compound & symmetry & system & method & mean distance from C to 2 Ga neighbours (for the defect's C) [Å] \\
\hline
beta-Ga2O3 & C2/m & C on O's site next to Zr on Ga's site, charge -1, at a 6-fold site of Ga and a 4-fold site of O, C1 symmetry & RPBE at r2SCAN's lattice & 1.892 \\